Calculated properties

| Crystal | Theory | Remark | Shortest adatom–Ta bond length at the saddle point of the hop with the lowest activation energy [Å] | Perpendicular height at the transition state for the most favourable hop, referenced to the clean surface's highest atom [Å] | net atomic charge from Bader analysis at the saddle of the easiest hop [e] | Magnitude of the adatom's Hirshfeld spin moment at the transition state of the lowest-barrier hop [Bohr magnetons] |
|---|---|---|---|---|---|---|
| Mn_1 on Ta(100) | r2SCAN+rVV10 | functionals disagree on its spin | 2.34 | 1.13 | -0.24 | 3.40 |